{"compound": "stibnite-type BiSbSe3", "system": "antisite Sb on the Se sublattice (SbSe)", "method": "the study of a defect in HSE06 (with r²SCAN+rVV10's lattice and size correction)", "donor level below the CBM (HSE06) [eV]": 0.73, "HSE06 defect acceptor level above the VBM [eV]": 0.70, "deepest defect transition level measured from the nearer of the VBM and CBM (HSE06) [eV]": 0.70}
{"compound": "YAl7N8", "space_group": "Cm", "system": "Sr replacing Y (SrY)", "method": "the study of a defect in HSE06 (with r²SCAN's lattice and size correction)", "donor level below the CBM (HSE06) [eV]": 3.74, "HSE06 defect acceptor level above the VBM [eV]": 1.46, "deepest defect transition level measured from the nearer of the VBM and CBM (HSE06) [eV]": 1.46}
{"compound": "Sn3WO6", "space_group": "C2/c", "system": "Ni interstitial (Ni_i)", "method": "the study of a defect in HSE06 (with r²SCAN+rVV10's lattice and size correction)", "donor level below the CBM (HSE06) [eV]": 0.78, "deepest defect transition level measured from the nearer of the VBM and CBM (HSE06) [eV]": 0.78}
{"compound": "Zn2SnSiAs4", "space_group": "I-4", "system": "Ga replacing Zn (GaZn)", "method": "a hydrogen-like model (on r²SCAN's band mass)", "remark": "a hydrogen-like estimate", "donor level below the CBM (HSE06) [eV]": 0.01, "deepest defect transition level measured from the nearer of the VBM and CBM (HSE06) [eV]": 0.01}